Computed values

Crystal; Space group; Theory; Result
Ca3AgAl3Ge2; P-62m; r2SCAN; "4d-projected electron count per Ag site in the occupied bands 9.7; band center ε_4d − EF of occupied Ag states -5.77 eV; 3p-projected electron count per Al site in the occupied bands 2.5; band center ε_3p − EF of occupied Al states -3.13 eV; 4s-projected electron count per Ge site in the occupied bands 1.5; band center ε_4s − EF of occupied Ge states -8.61 eV"
La8GeP5; I-4; r2SCAN+rVV10; "shear modulus μ 34.7 GPa; Young modulus 89.2 GPa; negative ratio of transverse to axial strain 0.28; mass per unit volume 6.01 g/cc; bulk modulus B 68.7 GPa; universal anisotropy index A^U 0.21"
SrSe4Br6; P-1; r2SCAN+rVV10; "Vzz(Sr) -5.88 ×10²¹ V/m²; electric field gradient asymmetry η at the strontium nucleus 0.48; magnitude of e²qQ/h at the Sr site 43.3 MHz; max. NQR freq. (Sr) 7.09 MHz"
KCaNpBr6; P-31c; r2SCAN+U; "electric field gradient asymmetry η at the bromine nucleus 0.46; magnitude of e²qQ/h at the Br site 56.2 MHz; max. NQR freq. (Br) 29.1 MHz"
AgHf4N3; R-3m; r2SCAN; "average Ag Bader charge -1.03 e; average Hf Bader charge 1.76 e; average N Bader charge -2.01 e"
Ta7Fe3B8; P6/mmm; r2SCAN; "Vzz(Fe) 0.84 ×10²¹ V/m²; electric field gradient asymmetry η at the iron nucleus 0.66"
La4Y3; Immm; r2SCAN; net spin moment 0.00 Bohr magnetons per atom
Ce4Rh4Si3; C2/c; r2SCAN; stiffness matrix element C46 8.1 GPa
Ca5MoN5; Pbcm; r2SCAN; ΔEf -1.11 eV per atom
NaAgNpSe3; Cmcm; r2SCAN+rVV10; electron effective mass 3.10 mₑ
TlCr3Se5; C2/m; r2SCAN shifted to the HSE06 gap; "real part of the refractive index for E ∥ b at 589 nm 4.05; refractive index (589 nm, 3° from c) 3.95; refractive index at 589 nm nearly normal to the bc plane 4.33"
Sc5MgCu4; P4/mmm; r2SCAN; "shear modulus μ 41.9 GPa; Young modulus 107 GPa; negative ratio of transverse to axial strain 0.27; mass per unit volume 4.57 g/cc; bulk modulus B 77.8 GPa; universal anisotropy index A^U 0.46"
Ba3NiTa2O9 (barium nickel tantalate); P-3m1; r2SCAN+U; "2p-projected electron count per O site in the occupied bands 5.1; centre of gravity of the occupied O 2p states with respect to the top of the valence band -1.96 eV"
Ca2PtZn; P4/mmm; r2SCAN; "average Ca Bader charge 1.33 e; average Pt Bader charge -1.65 e; average Zn Bader charge -1.01 e"
Pd4BiSe; Imma; r2SCAN; "plasma frequency 3.63 eV; root-mean-square Fermi velocity 4.86 ×10⁵ m/s; bulk resistivity × electron mean free path 19.3 ×10⁻¹⁶ Ω m²; minimum plasma energy ħω_p 2.91 eV; maximum plasma frequency 4.08 eV; ρλ product along the best axis 16.1 ×10⁻¹⁶ Ω m²"
Ba3InBi3; P63/m; r2SCAN+rVV10; "NN In–Bi separation 2.86 Å; NN Ba–Bi separation 3.46 Å"
ZnCoF5; P21/c; HSE06; theoretical band-gap energy 4.15 eV
YCo2NiB; P4/mmm; r2SCAN; "absorption cross section per unit volume of a small sphere in water from 400 to 700 nm 17 μm²/μm³; absorption cross section per unit volume of a small sphere in water from 700 to 1350 nm 4.4 μm²/μm³"
BaSr2LaIn4; R-3m; r2SCAN; "average Bader volume of Ba 29.9 Å3; average Bader volume of Sr 21.8 Å3; average Bader volume of La 28.0 Å3; average Bader volume of In 42.6 Å3"
RbMoO2(AsO4); Fddd; r2SCAN; "stiffness matrix element C11 55.5 GPa; stiffness matrix element C12 20.0 GPa; stiffness matrix element C13 43.2 GPa; stiffness matrix element C22 54.8 GPa; stiffness matrix element C23 26.0 GPa; stiffness matrix element C33 95.4 GPa"
VPdPt2; P4/mmm; r2SCAN; "Re(ε) at 633 nm 10; imaginary part of the relative permittivity at 633 nm 42"
SrGa4Al2; Immm; r2SCAN; "reflectance at a wavelength of 450 nm 62 %; reflectance at a wavelength of 550 nm 65 %; reflectance at a wavelength of 633 nm 63 %; reflectance at a wavelength of 650 nm 62 %"
Ti3Al5; Cmmm; r2SCAN; "imaginary part of the dielectric constant due to interband transitions at 0.5 eV 71; imaginary part of the dielectric constant due to interband transitions at 0.75 eV 49; imaginary part of the dielectric constant due to interband transitions at 1 eV 37; imaginary part of the dielectric constant due to interband transitions at 1.25 eV 30; imaginary part of the dielectric constant due to interband transitions at 1.5 eV 24; imaginary part of the dielectric constant due to interband transitions at 2 eV 19"
Nb2P; Pnma; r2SCAN; "imaginary part of the dielectric constant due to interband transitions at 3 eV 17; imaginary part of the dielectric constant due to interband transitions at 5 eV 11"
Ce3CdAlS7; P63; r2SCAN shifted to the HSE06 gap; "ordinary index no at 589 nm (E ⊥ c) 2.35; index of refraction for c-polarized light (589 nm) 2.34"
Ru3(CO)6Cl6·8H2O; P-1; r2SCAN+rVV10; electron effective mass 12.00 mₑ
Sc3CoIr2Sn3; P-62m; r2SCAN; total DOS at the Fermi energy calculated with SOC 0.36 per eV per atom
Mg2Pd5InSi2; P4/mbm; r2SCAN; Fermi-level density of states 0.32 per eV per atom
La3Ni7Zn2; R-3m; r2SCAN; "5d-projected electron count per La site in the occupied bands 2.6; band center ε_5d − EF of occupied La states -2.67 eV; 4f-projected electron count per La site in the occupied bands 0.3; band center ε_4f − EF of occupied La states -1.83 eV; 3d-projected electron count per Ni site in the occupied bands 8.9; band center ε_3d − EF of occupied Ni states -1.85 eV"
Ag3Zn; I4/mmm; r2SCAN; "imaginary part of the dielectric constant due to interband transitions at 0.5 eV 42; imaginary part of the dielectric constant due to interband transitions at 0.75 eV 8.8; imaginary part of the dielectric constant due to interband transitions at 1 eV 3.6; imaginary part of the dielectric constant due to interband transitions at 1.25 eV 2.0; imaginary part of the dielectric constant due to interband transitions at 1.5 eV 1.3; imaginary part of the dielectric constant due to interband transitions at 2 eV 0.80"
CuScSnS3; P21/m; r2SCAN; ΔEf -1.10 eV per atom
LaIrPN; P4/nmm; r2SCAN; mean ε2 over 800–2500 nm (interband only, no Drude term) 12